First-principles data

a-InGaZnO₄, Zn atom (bonded to 3 O; to 4 O without the defect; 1.96 Å from the defect) at an O vacancy (charge 0; the missing O was bonded to 1 In and 3 Zn; nearest metals In at 1.5 Å, Zn at 2.0 Å, Zn at 2.1 Å, Zn at 2.2 Å and Ga at 3.9 Å) by r²SCAN (remark: such values missed their lab check; a learned potential made the glass) -> quadrupole coupling C_Q of ⁶⁷Zn 18.1 MHz, field-gradient asymmetry η 0.33